Task: estimate the r²SCAN result for tetragonal CrMnAl2 [P4mm].
Answer: size of the Mn NMR quadrupolar coupling CQ 2.75 MHz and Mn NQR frequency ν_NQR (highest line) 0.824 MHz

Q: What does r²SCAN give for orthorhombic CaAuZn2Al [Imm2]?
A: The size of the Al NMR quadrupolar coupling CQ is 3.19 MHz and the Al NQR frequency ν_NQR (highest line) is 0.957 MHz.

Task: estimate the r2SCAN+rVV10 result for monoclinic C16H24Cl4CuN2 [C2].
Answer: size of the Cu NMR quadrupolar coupling CQ 54.9 MHz and Cu NQR frequency ν_NQR (highest line) 27.4 MHz

Q: What does r²SCAN give for monoclinic MoNiPt6 [C2/m]?
A: The size of the Ni NMR quadrupolar coupling CQ is 25.1 MHz and the Ni NQR frequency ν_NQR (highest line) is 13.0 MHz.

Task: estimate the r²SCAN result for tetragonal TaMoRh6 [P4/mmm].
Answer: size of the Mo NMR quadrupolar coupling CQ 0.391 MHz and Mo NQR frequency ν_NQR (highest line) 0.117 MHz

Task: estimate the r²SCAN result for LaZn2P2 [P-3m1].
Answer: size of the Zn NMR quadrupolar coupling CQ 0.774 MHz, Zn NQR frequency ν_NQR (highest line) 0.232 MHz, EFG tensor eigenvalue Vzz for P -2.04 ×10²¹ V/m² and P-site field-gradient asymmetry parameter 0.00

Q: What does r2SCAN+rVV10 give for orthorhombic CsK2MoS4 [Fmm2]?
A: The size of the K NMR quadrupolar coupling CQ is 4.39 MHz, the K NQR frequency ν_NQR (highest line) is 2.19 MHz, the EFG tensor eigenvalue Vzz for Mo is 10.5 ×10²¹ V/m², the Mo-site field-gradient asymmetry parameter is 0.48, the size of the Mo NMR quadrupolar coupling CQ is 5.59 MHz and the Mo NQR frequency ν_NQR (highest line) is 1.61 MHz.

Q: What does r2SCAN+rVV10 give for monoclinic ZnAl2I8 [C2/m]?
A: The size of the Al NMR quadrupolar coupling CQ is 3.72 MHz and the Al NQR frequency ν_NQR (highest line) is 0.997 MHz.

Task: estimate the r2SCAN+rVV10 result for monoclinic InGeF3 [Cm].
Answer: size of the Ge NMR quadrupolar coupling CQ 87.9 MHz and Ge NQR frequency ν_NQR (highest line) 14.6 MHz

Task: estimate the r²SCAN result for orthorhombic BaMg3Pd2 [Cmcm].
Answer: size of the Pd NMR quadrupolar coupling CQ 144 MHz and Pd NQR frequency ν_NQR (highest line) 43.1 MHz

Q: What does r²SCAN give for rhombohedral Sr2Zn15Al2 [R-3m]?
A: The size of the Al NMR quadrupolar coupling CQ is 6.93 MHz and the Al NQR frequency ν_NQR (highest line) is 2.08 MHz.

Task: estimate the r²SCAN result for tetragonal SrLa2Pd2 [P4/mbm].
Answer: size of the La NMR quadrupolar coupling CQ 43.1 MHz, La NQR frequency ν_NQR (highest line) 9.18 MHz, EFG tensor eigenvalue Vzz for Pd -4.96 ×10²¹ V/m², Pd-site field-gradient asymmetry parameter 0.47, size of the Pd NMR quadrupolar coupling CQ 79.1 MHz and Pd NQR frequency ν_NQR (highest line) 22.8 MHz

Task: estimate the r2SCAN+rVV10 result for rhombohedral LiSrSeCl [R-3m].
Answer: size of the Sr NMR quadrupolar coupling CQ 17.3 MHz, Sr NQR frequency ν_NQR (highest line) 2.88 MHz, EFG tensor eigenvalue Vzz for Se -1.66 ×10²¹ V/m², Se-site field-gradient asymmetry parameter 0.00, EFG tensor eigenvalue Vzz for Cl -0.80 ×10²¹ V/m² and Cl-site field-gradient asymmetry parameter 0.00

Task: estimate the r2SCAN+rVV10 result for triclinic C14H15ClN2OPd [P-1].
Answer: size of the Cl NMR quadrupolar coupling CQ 16.9 MHz and Cl NQR frequency ν_NQR (highest line) 8.58 MHz

Task: estimate the r²SCAN result for hexagonal Ti3Mn3Ge2Si [P-62m].
Answer: size of the Mn NMR quadrupolar coupling CQ 11.1 MHz, Mn NQR frequency ν_NQR (highest line) 3.22 MHz, EFG tensor eigenvalue Vzz for Ge -0.35 ×10²¹ V/m², Ge-site field-gradient asymmetry parameter 0.00, size of the Ge NMR quadrupolar coupling CQ 1.66 MHz and Ge NQR frequency ν_NQR (highest line) 0.276 MHz

Task: estimate the r²SCAN result for T′-La2CuO4 [I4/mmm].
Answer: size of the Cu NMR quadrupolar coupling CQ 20.7 MHz and Cu NQR frequency ν_NQR (highest line) 10.4 MHz

Task: estimate the r²SCAN result for Mg2Co3Ga4 [Fmmm].
Answer: size of the Ga NMR quadrupolar coupling CQ 36.5 MHz and Ga NQR frequency ν_NQR (highest line) 19.4 MHz

Task: estimate the r2SCAN+U result for triclinic Li2CaPuCl8 [P-1].
Answer: size of the Ca NMR quadrupolar coupling CQ 2.66 MHz and Ca NQR frequency ν_NQR (highest line) 0.524 MHz

Task: estimate the r²SCAN result for trigonal SrMgAg2Zn2 [P-3m1].
Answer: size of the Mg NMR quadrupolar coupling CQ 3.62 MHz, Mg NQR frequency ν_NQR (highest line) 1.08 MHz, EFG tensor eigenvalue Vzz for Ag 6.59 ×10²¹ V/m², Ag-site field-gradient asymmetry parameter 0.00, EFG tensor eigenvalue Vzz for Zn 4.56 ×10²¹ V/m² and Zn-site field-gradient asymmetry parameter 0.00

Q: What does r²SCAN give for rhombohedral Ba(BF4)2 [R-3m]?
A: The size of the B NMR quadrupolar coupling CQ is 0.160 MHz and the B NQR frequency ν_NQR (highest line) is 0.080 MHz.

Q: What does r²SCAN give for tetragonal MgAu5Sb [P4/mmm]?
A: The size of the Sb NMR quadrupolar coupling CQ is 114 MHz and the Sb NQR frequency ν_NQR (highest line) is 34.1 MHz.

Task: estimate the r²SCAN result for tetragonal K2AlF5 [P4/mmm].
Answer: size of the Al NMR quadrupolar coupling CQ 9.23 MHz and Al NQR frequency ν_NQR (highest line) 2.77 MHz

Q: What does r²SCAN give for ScPdGa4 [Cmcm]?
A: The size of the Pd NMR quadrupolar coupling CQ is 48.1 MHz and the Pd NQR frequency ν_NQR (highest line) is 13.9 MHz.

Q: What does r²SCAN give for tetragonal CaRu2Al2B [P4/mmm]?
A: The size of the Ru NMR quadrupolar coupling CQ is 99.4 MHz, the Ru NQR frequency ν_NQR (highest line) is 28.6 MHz, the EFG tensor eigenvalue Vzz for Al is -1.10 ×10²¹ V/m², the Al-site field-gradient asymmetry parameter is 0.00, the size of the Al NMR quadrupolar coupling CQ is 3.91 MHz and the Al NQR frequency ν_NQR (highest line) is 1.17 MHz.